Computed values

[ωB97M-V//ωB97X-D3(BJ)] the gas-phase dissociative ionization e⁻ + ZrCl4(SMe2) → ZrCl4⁺ + Me2S + 2 e⁻ (remark: not checked against measurements): thermochemical threshold energy at 0 K = 12.06 eV
[RPBE ΔSCF on r²SCAN+rVV10 geometries] Ru(0001) with one hcp-bound O atom per four top-layer Ru atoms (2×2 periodicity), Cl atom (bonded to Ru of the surface) of reacted SOCl2 (split into OS (on Ru) and 2 × Cl (on Ru)), coverage = 0.99/nm2 (remark: not checked against measurements; other products may be lower): core-level Cl 2p3/2 binding-energy shift (relative to Cl bonded to S in gaseous SOCl2, after adding the adsorbate-free surface's work function) = -4.20 eV
[scalar-relativistic MP2] Li–Ca pair (neutral atoms, isolated), lowest electronic state found, relative to the separated-atom limit (remark: not checked against measurements): interaction energy (0.07 Å apart) = 7773.1 eV, interaction energy (0.1 Å apart) = 4624.9 eV, interaction energy (0.125 Å apart) = 3269.0 eV, interaction energy (0.15 Å apart) = 2435.1 eV, interaction energy (0.2 Å apart) = 1495.1 eV, interaction energy (0.25 Å apart) = 986.3 eV
[RPBE//r²SCAN+rVV10] (100)-(2×1) Si0.5Ge0.5 with a single H on each dimer atom, after trading 3.3 H per nm² for I, cell area 1.23 nm² (remark: one random arrangement of the alloy; r2SCAN+rVV10 missed its lab check on level shifts): shift of the vacuum level from the unmodified surface (against the potential deep in the slab) = 0.75 eV
[binary-encounter-Bethe (BEB) theory on Hartree-Fock orbitals with an ωB97M-V threshold] gaseous WF5(OtBu), name: (tert-butoxo)pentafluorotungsten (remark: not checked against measurements; Hartree-Fock's electronic state may differ from DFT's): peak total electron-impact ionization cross section = 18.2 Å², electron energy at the peak of the ionization cross section = 102 eV
[r²SCAN+rVV10] TiN(111), with a full layer of O in the places of the next N, after adsorbing 3.2 F per nm², cell area 0.93 nm² (remark: a rebuilt layer, which a real surface needn't reach): mean Bader charge before the modification (lifted surface Ti bonded to 1 F of the added atoms) = 2.09 e, mean Bader charge after the modification (lifted surface Ti bonded to 1 F of the added atoms) = 2.31 e, mean length of the intact back bonds to O before the modification (lifted surface Ti bonded to 1 F of the added atoms) = 1.957 Å, mean length of the intact back bonds to O after the modification (lifted surface Ti bonded to 1 F of the added atoms) = 1.835 Å
[harmonic transition-state theory on rev-vdW-DF2] O-transfer step from adsorbed CH2CHCHCH2O to the Ir(211) surface, CH2CHCHCH2O* → CH2CHCHCH2* + O* (remark: this method missed its lab check on barriers): log10 of the forward rate constant in s⁻¹ (200 °C) = 1.7, log10 of the forward rate constant in s⁻¹ (300 °C) = 3.9, log10 of the forward rate constant in s⁻¹ (400 °C) = 5.4, log10 of the backward rate constant in s⁻¹ (300 °C, per site at unit coverages) = -4.0
[BEEF-vdW on rev-vdW-DF2 geometries] (110) face of bare tungsten, ordered monolayer of the thiol C2H6S (R-SH → RS* + ½ H2, R = ethyl), grafting density 4.04 molecules/nm², 2 per simulation cell (remark: not checked against measurements): reaction energy per molecule (from the uncoated surface and the gas, negative if favourable) = -2.17 eV, work function of the uncoated surface = 5.07 eV